Compound, System, Theory, Remark, Result
In-Zn-O in the amorphous phase (In:Zn at. ratio 1:2), "Zn atom (neighbours O at 1.94, 1.95, 2.01, 2.35 and 2.41 Å; nearest metal Zn at 3.00 Å; 2.47 Å from the defect) at interstitial H (charge +1; as a hydroxyl; nearest metals Zn at 2.4 Å, Zn at 2.5 Å, Zn at 2.5 Å, In at 2.6 Å and Zn at 2.6 Å)", LAK ΔSCF on r²SCAN geometries, "not checked against measurements; a learned potential made the glass; without the cell's charged background, about 0.2 eV higher per unit of positive charge", Zn 2p core-level shift (CLS) from the mean Zn binding energy in the pristine film 0.09 eV
In-Zn-O in the amorphous phase (In:Zn at. ratio 2:1), "Zn atom (with a share of the trapped electrons; neighbours O at 1.89, 1.90 and 2.01 Å; nearest metal In at 2.73 Å; 2.32 Å from the defect) at interstitial H (charge -1; as a hydroxyl; nearest metals Zn at 2.3 Å, Zn at 2.4 Å, Zn at 2.7 Å, In at 2.7 Å and In at 3.0 Å)", HSE06 ΔSCF on r²SCAN geometries, "not checked against measurements; a learned potential made the glass; it may ionize in a larger cell; metals trap two of the electrons, and in HSE06 such forms are almost never as stable as charge +1; without the cell's charged background, about 0.2 eV higher per unit of positive charge", Zn 2p core-level shift (CLS) from the mean Zn binding energy in the pristine film -0.62 eV
In-Zn-O in the amorphous phase (In:Zn at. ratio 1:1), "Zn atom (neighbours O at 1.99, 2.00 and 2.06 Å; H at 1.66 Å; nearest metal Zn at 2.91 Å; 1.66 Å from the defect) at an O vacancy with one H 2.2 Å away (charge -1; as H on metal; the missing O was bonded to 2 In and 1 Zn; the metals nearest to the vacant site are Zn at 1.7 Å, In at 1.7 Å, In at 1.9 Å, Zn at 3.1 Å and Zn at 3.5 Å)", LAK ΔSCF on r²SCAN geometries, "not checked against measurements; a learned potential made the glass; it may ionize in a larger cell; metals trap two of the electrons, and in HSE06 such forms are almost never as stable as charge +1; without the cell's charged background, about 0.2 eV higher per unit of positive charge", Zn 2p core-level shift (CLS) from the mean Zn binding energy in the pristine film -0.44 eV
Ga-Zn-O in the amorphous phase (Ga:Zn at. ratio 1:5), "Zn atom (with a share of the trapped electrons; neighbours O at 2.03, 2.08 and 2.10 Å; nearest metal Zn at 2.44 Å; 1.54 Å from the defect) at an O vacancy (charge 0; the missing O was bonded to 4 Zn; nearest metals Zn at 1.5 Å, Zn at 1.7 Å, Zn at 2.4 Å, Zn at 2.9 Å and Zn at 3.0 Å)", r²SCAN ΔSCF, not checked against measurements; a learned potential made the glass; includes a lasting rearrangement of the glass, Zn 2p core-level shift (CLS) from the mean Zn binding energy in the pristine film -0.19 eV
In-Zn-O in the amorphous phase (In:Zn at. ratio 1:3), "Zn atom (with a share of the trapped electrons; neighbours O at 1.98, 2.06 and 2.07 Å; nearest metal Zn at 2.45 Å; 1.9 Å from the defect) at an O vacancy (charge 0; the missing O was bonded to 1 In and 3 Zn; nearest metals Zn at 1.8 Å, Zn at 1.9 Å, In at 2.2 Å, Zn at 2.8 Å and Zn at 3.4 Å)", r²SCAN ΔSCF, not checked against measurements; a learned potential made the glass, Zn 2p core-level shift (CLS) from the mean Zn binding energy in the pristine film 0.24 eV
In-Zn-O in the amorphous phase (In:Zn at. ratio 1:5), nearest metal to an H on metal at an O vacancy holding one H (charge -1; with two electrons trapped on metals), HSE06 ΔSCF on r²SCAN geometries, "not checked against measurements; a learned potential made the glass; without the cell's charged background, about 0.2 eV higher per unit of positive charge; most sites may ionize in a larger cell; some sites include a lasting rearrangement of the glass; most sites are probably less stable than at charge +1", "average Zn 2p binding energy shift for 16 sites occupied by Zn, with respect to the Zn average in the defect-free film 0.18 eV; lowest shift in Zn 2p core-electron binding energy (ΔCEBE) among 16 zinc sites, measured from the zinc mean in the defect-free film -0.33 eV; Eb(Zn 2p, highest of 16 Zn sites) − Eb(Zn 2p, defect-free film mean) 0.64 eV"
amorphous In-Ga-Zn oxide (In:Ga:Zn = 1:1:2), "Zn atom (neighbours O at 1.84, 1.85 and 1.99 Å; nearest metal Ga at 2.96 Å; 2.58 Å from the defect) at an O vacancy (charge +2; the missing O was bonded to 2 Ga and 1 Zn; nearest metals Zn at 2.6 Å, Ga at 2.9 Å, Ga at 3.0 Å, Zn at 3.1 Å and Zn at 3.2 Å)", r²SCAN ΔSCF, "not checked against measurements; a learned potential made the glass; includes a lasting rearrangement of the glass; without the cell's charged background, about 0.2 eV higher per unit of positive charge", Zn 2p core-level shift (CLS) from the mean Zn binding energy in the pristine film 0.68 eV
"amorphous multicomponent oxide with In, Ga and Zn cations in a mole ratio of 10:1:1", "Zn atom (neighbours O at 1.94, 1.94, 1.96 and 2.17 Å; nearest metal In at 2.97 Å; 2.18 Å from the defect) at an O vacancy (charge +2; the missing O was bonded to 2 In and 2 Zn; nearest metals Zn at 2.2 Å, In at 2.3 Å, In at 2.5 Å, Zn at 2.5 Å and In at 3.4 Å)", LAK ΔSCF on r²SCAN geometries, "not checked against measurements; a learned potential made the glass; without the cell's charged background, about 0.2 eV higher per unit of positive charge", Zn 2p core-level shift (CLS) from the mean Zn binding energy in the pristine film 0.39 eV
low-density amorphous InGaZnO4 (5.53 g/cm³), metal atom (of those within 4 Å) whose 1s level changes most at an O vacancy (charge +2), r²SCAN ΔSCF, "not checked against measurements; a learned potential made the glass; without the cell's charged background, about 0.2 eV higher per unit of positive charge; some sites include a lasting rearrangement of the glass", ΔEB(Zn 2p) relative to the Zn average in the defect-free film (mean of the 3 sites coordinated to 4 O) 0.33 eV
In-Zn-O in the amorphous phase (In:Zn at. ratio 5:1), "Zn atom (neighbours O at 1.95, 2.03 and 2.06 Å; H at 1.67 Å; nearest metal In at 3.01 Å; 1.67 Å from the defect) at an O vacancy holding two H (charge +2; as one H on metal and a hydroxyl; the missing O was bonded to 2 In and 1 Zn; nearest metals Zn at 1.8 Å, In at 2.2 Å, In at 2.5 Å, In at 3.4 Å and In at 3.4 Å)", HSE06 ΔSCF on r²SCAN geometries, "not checked against measurements; a learned potential made the glass; without the cell's charged background, about 0.2 eV higher per unit of positive charge", Zn 2p core-level shift (CLS) from the mean Zn binding energy in the pristine film 0.66 eV
amorphous In-Ga-Zn oxide (In:Ga:Zn = 2:1:3), "Zn atom (neighbours O at 1.97, 2.10, 2.12 and 2.14 Å; H at 1.65 Å; nearest metal Zn at 2.67 Å; 1.65 Å from the defect) at an O vacancy holding one H (charge -1; as H on metal; the missing O was bonded to 1 In and 3 Zn; nearest metals In at 1.6 Å, Zn at 2.0 Å, Zn at 2.0 Å, Zn at 2.2 Å and Zn at 3.1 Å)", r²SCAN ΔSCF, "not checked against measurements; a learned potential made the glass; it may ionize in a larger cell; metals trap two of the electrons, and in HSE06 such forms are almost never as stable as charge +1; without the cell's charged background, about 0.2 eV higher per unit of positive charge", Zn 2p core-level shift (CLS) from the mean Zn binding energy in the pristine film -0.12 eV
Ga-Zn-O in the amorphous phase (Ga:Zn at. ratio 2:1), "Zn atom (neighbours O at 1.92, 1.98 and 2.08 Å; H at 1.75 Å; nearest metal Zn at 2.95 Å; 1.75 Å from the defect) at an O vacancy with one H 3.0 Å away (charge -1; as H on metal; the missing O was bonded to 2 Ga and 2 Zn; the metals nearest to the vacant site are Ga at 1.1 Å, Ga at 1.7 Å, Zn at 2.5 Å, Ga at 3.2 Å and Zn at 3.4 Å)", r²SCAN ΔSCF, "not checked against measurements; a learned potential made the glass; metals trap two of the electrons; includes a lasting rearrangement of the glass; without the cell's charged background, about 0.2 eV higher per unit of positive charge", Zn 2p core-level shift (CLS) from the mean Zn binding energy in the pristine film 0.05 eV